Simulation summary

- host-network oxygen near the interface of a-In₃GaZn₂O₈ covered by a-HfO₂, 1.6 Å into the amorphous In3GaZn2O8 from interface 2, total charge +1, reaction: O-H → H on another O, sought towards the channel's middle: DFT (r2SCAN) (remark: one path at one site in one model; the reactants have a lower arrangement; not checked against measurements) E_TS − E_IS 0.32 eV
- Si(100)-(2×1):Cl with one Cl per dimer atom, etch step (*O)(*Si)(*SiCl)SiCl + Cl2(g) → (*O)(*Si)SiCl2 + *SiCl2 (Cl2 breaking the Si-Si dimer bond; O inserted in one of its back bonds), 1.18 nm² cell: RPBE//r2SCAN+rVV10 (remark: r2SCAN+rVV10 missed its lab check on barriers; a lower path may exist; the molecule's second half may instead land elsewhere or escape) energy barrier for the reverse reaction 1.96 eV